DFT-PBEsol gives GaNbCGe (R3m) an atomic volume of 16.1 A^3/atom.
DFT-PBE predicts that WSiC₂ (P3m1) has an atomic volume of 11.7 A^3/atom.